1. rearranged form of bare β-Si3N4(0001), one impact of a neutral 25 eV He atom, incident along the normal, on a line that passes 1.78 Å from N 0.8 Å below the top and 0.46 Å from Si 1.9 Å below the top, slab at 0 K: r2SCAN molecular dynamics (remark: the pseudopotentials make the closest collision's repulsion too low; one trajectory, not a mean) maximum depth d_max of He below the topmost host atom (negative above it) 1.41 angstrom, smallest projectile–N internuclear distance during the collision 1.34 angstrom, smallest projectile–Si internuclear distance during the collision 0.89 angstrom, largest kinetic energy acquired by a recoiling Si atom of the target 3.48 eV, largest kinetic energy acquired by a recoiling N atom of the target 1.31 eV